DFT results

ordered Mg0.25Zn0.75O (C2/m), (100) slab, slab thickness = 11.0 Å | DFT-r2SCAN | E_vac − E_CBM 3.96 eV
CsScS2 (R3m), (11-20) slab, slab thickness = 13.4 Å | DFT-r2SCAN | E_vac − E_CBM 1.82 eV
Ra2PdO3 (Immm), (001) slab, slab thickness = 13.5 Å | DFT-r2SCAN | E_vac − E_CBM 1.82 eV
BiAlO3, (100) film, about 8 Å thick (on the ordered crystal's own axes), with La for the outermost Bi | DFT-r2SCAN | E_vac − E_CBM 2.55 eV
KAgC2 (P4/mmm), (110) slab, slab thickness = 9.0 Å | TASK | E_vac − E_CBM 1.47 eV
ordered Rb0.5Li0.5Br (Immm), (100) slab, slab thickness = 8.5 Å | r²SCAN+D3(BJ) | E_vac − E_CBM 1.54 eV
SnSe2 (R-3m), sheet, 3 layers | r²SCAN+D3(BJ) | E_vac − E_CBM 5.52 eV [experimental value: SnSe2 (P-3m1): electron affinity = 5.18 eV (n-type)]
Ge3C (R-3m), (11-20) surface, 3.6 Å film | DFT (LDA) | E_vac − E_CBM 4.29 eV